DFT results

DFT (r2SCAN) gives Cs<sub>3</sub>TlTe<sub>2</sub>O<sub>8</sub> (space group P-3m1) a hole effective mass in the ab plane of 2.6 m_e and an effective mass of holes in the c direction of 24 m_e.
r²SCAN+U gives KMnInF<sub>6</sub> (space group P-31c) a hole effective mass in the ab plane of 40 m_e.
DFT (r2SCAN) gives indium tellurate (space group P321) a hole effective mass in the ab plane of 13 m_e and an effective mass of holes in the c direction of 3.7 m_e.
r²SCAN+rVV10 predicts that Cs<sub>2</sub>(HTe)(SeH) (space group Pm) has a hole mass 24° off the bc-plane normal of 1.2 m_e, a hole effective mass m<sub>h</sub>* at 3° to the [10−1] axis of 1.3 m_e and a hole effective mass along the b axis of 1.4 m_e.
r²SCAN+U predicts that MnCr<sub>3</sub>(PO<sub>4</sub>)<sub>4</sub> (space group Pm) has an effective mass of holes in the c direction of 2.1 m_e, a hole effective mass along the b axis of 4.6 m_e and an a-axis hole effective mass of 4.8 m_e.
r²SCAN+rVV10 predicts that BaSrGeSe<sub>4</sub> (space group P2<sub>1</sub>/m) has a hole effective mass along the b axis of 0.23 m_e, a hole mass 12° off the bc-plane normal of 2.5 m_e and a valence-band hole effective mass at an angle of 12° to c of 4.9 m_e.
r²SCAN+rVV10 predicts that thallium lead uranium sulfide (Tl2Pb3US6) (space group C2/m, monoclinic) has a m<sub>h</sub>* (18° from c*) of 15 m_e and a hole effective mass along the b axis of 17 m_e.
DFT (r2SCAN) predicts that LiLuCu<sub>2</sub>F<sub>8</sub> (space group I422) has a hole effective mass in the ab plane of 18 m_e.
DFT (r2SCAN) gives CmVS<sub>3</sub> (space group Pnma) an effective mass of holes in the c direction of 1.7 m_e, a hole effective mass along the b axis of 1.8 m_e and an a-axis hole effective mass of 4.3 m_e.
r²SCAN+rVV10 predicts that BaCaMgAs<sub>2</sub> (space group Cmc2<sub>1</sub>) has an effective mass of holes in the c direction of 0.20 m_e, a hole effective mass along the b axis of 1.1 m_e and an a-axis hole effective mass of 1.1 m_e.
r²SCAN+rVV10 gives K<sub>2</sub>SmYS<sub>4</sub> (space group P2/m) a hole effective mass along the b axis of 0.64 m_e, an a-axis hole effective mass of 0.65 m_e and a hole effective mass perpendicular to the ab plane of 3.5 m_e.
DFT (r2SCAN) gives Na2CuMgF6 (space group P21/c) a hole effective mass along the b axis of 10 m_e and an a-axis hole effective mass of 40 m_e.
DFT (r2SCAN) predicts that KHf2(AsO4)3 (space group R-3c) has a hole effective mass in the ab plane of 1.9 m_e and an effective mass of holes in the c direction of 6.7 m_e.
DFT (r2SCAN) gives Ca<sub>2</sub>BeN<sub>2</sub> (space group I4/mmm) a hole effective mass in the ab plane of 0.76 m_e and an effective mass of holes in the c direction of 15 m_e.
DFT (r2SCAN) gives CaZnP<sub>14</sub> (space group Pnma) a hole effective mass along the b axis of 1.6 m_e, an a-axis hole effective mass of 2.4 m_e and an effective mass of holes in the c direction of 2.9 m_e.
DFT (r2SCAN) predicts that Ac2BiH3 (space group C2/m) has a m* of holes at 8° from the a-axis of 0.57 m_e, a hole effective mass along the b axis of 0.82 m_e and a m<sub>h</sub>* (8° from c*) of 0.98 m_e.
r²SCAN+rVV10 predicts that RbSnClF<sub>2</sub> (space group Cm) has a hole effective mass along a* of 1.6 m_e, a hole effective mass along the b axis of 1.7 m_e and an effective mass of holes in the c direction of 3.5 m_e.
r²SCAN+rVV10 predicts that LiSrInAs<sub>2</sub> (space group C2/m) has a hole effective mass m<sub>h</sub>* at 9° to the [10−1] axis of 0.13 m_e, a m<sub>h</sub>* (22° from c*) of 0.64 m_e and a hole effective mass along the b axis of 2.8 m_e.
DFT (r2SCAN) predicts that RbLa<sub>2</sub>C<sub>6</sub>O<sub>6</sub>N<sub>6</sub>Cl (space group P6<sub>3</sub>/m) has a hole effective mass in the ab plane of 5.1 m_e and an effective mass of holes in the c direction of 9.1 m_e.
r²SCAN+rVV10 gives Rb<sub>4</sub>PrHo<sub>3</sub>Se<sub>8</sub> (space group R-3m) a hole effective mass in the ab plane of 0.51 m_e and an effective mass of holes in the c direction of 3.3 m_e.
r²SCAN+rVV10 gives K<sub>2</sub>DyTmS<sub>4</sub> (space group P2/m) a hole effective mass along the b axis of 0.61 m_e, an a-axis hole effective mass of 0.61 m_e and a hole effective mass perpendicular to the ab plane of 3.8 m_e.
DFT (r2SCAN) predicts that Ruddlesden–Popper LiLaTiO<sub>4</sub> has a hole effective mass in the ab plane of 4.0 m_e and an effective mass of holes in the c direction of 32 m_e.
r²SCAN+rVV10 gives C<sub>10</sub>H<sub>11</sub>NO<sub>2</sub>S (space group P-1) an effective hole mass at 20 degrees from the direction perpendicular to the a–c plane of 2.6 m_e and a hole effective mass m<sub>h</sub>* at 11° to the [1−11] axis of 5.8 m_e.
r²SCAN+U predicts that Ag<sub>2</sub>Mn<sub>3</sub>Cl<sub>8</sub> (space group R-3m) has a hole effective mass in the ab plane of 4.4 m_e and an effective mass of holes in the c direction of 3.4 m_e.
r²SCAN+rVV10 predicts that RbLi2CuSe2 (space group I4/mmm) has a hole effective mass in the ab plane of 1.9 m_e and an effective mass of holes in the c direction of 0.62 m_e.
DFT (r2SCAN) predicts that rubidium tetracyanoborate (space group I4<sub>1</sub>/a) has a hole effective mass in the ab plane of 11 m_e and an effective mass of holes in the c direction of 24 m_e.
r²SCAN+rVV10 predicts that KAmSiSe<sub>4</sub> (space group P2<sub>1</sub>) has a hole effective mass along the b axis of 0.93 m_e and an a-axis hole effective mass of 10 m_e.
r²SCAN+rVV10 predicts that C<sub>30</sub>H<sub>22</sub> (space group P-1) has a hole effective mass m<sub>h</sub>* at 17° from [010] of 2.4 m_e and a hole effective mass m<sub>h</sub>* at 9° to the [1−1−1] axis of 5.4 m_e.
r²SCAN+rVV10 gives Sr<sub>4</sub>Sb<sub>2</sub>S (space group Cmce) a hole effective mass along the b axis of 0.63 m_e, an a-axis hole effective mass of 1.5 m_e and an effective mass of holes in the c direction of 2.1 m_e.
DFT (r2SCAN) predicts that In<sub>2</sub>SnS<sub>4</sub> (space group Pnma) has a hole effective mass along the b axis of 0.66 m_e, an a-axis hole effective mass of 1.1 m_e and an effective mass of holes in the c direction of 1.8 m_e.
DFT (r2SCAN) gives Na<sub>2</sub>VPN<sub>4</sub> (space group I-4) a hole effective mass in the ab plane of 2.7 m_e and an effective mass of holes in the c direction of 3.4 m_e.
r²SCAN+rVV10 gives lanthanum rhodium chloride (La6RhCl11) (space group C2/m, monoclinic) an effective mass of holes in the c direction of 1.8 m_e, a hole effective mass along a* of 34 m_e and a hole effective mass along the b axis of 44 m_e.